Task: estimate the DFT-HSE06 result for a neutral missing palladium atom (site 2 of 5) in tetragonal intermetallic ZrTi₃Pd₁₂ (P4/mmm, #123) (32 atoms/cell).
Answer: DOS within ~0.4 eV of EF 0.530 states/eV per atom

Task: estimate the DFT-PBEsol result for a substitutional iron impurity at the copper site in tetragonal intermetallic WPt₉Cu₂ (P4/mmm, #123) (1-in-8 replacement).
Answer: DOS within ~0.4 eV of EF 0.879 states/eV per atom, spin polarisation in the vicinity of the Fermi level -0.16 % and highest spin magnetic moment among all atomic sites 3.286 μB

Q: What does HSEsol give for a substitutional zinc impurity at the molybdenum site (site 1 of 2) in hexagonal MoN (molybdenum mononitride) (P6₃/mmc, #194) (25% Zn-doped)?
A: The DOS within ~0.4 eV of EF is 0.194 states/eV per atom.

Q: What does PBEsol+D3(BJ) give for a substitutional mercury impurity at the indium site in tetragonal intermetallic Au₅In (P4/mmm, #123) (1-in-4 replacement)?
A: The DOS within ~0.4 eV of EF is 0.321 states/eV per atom.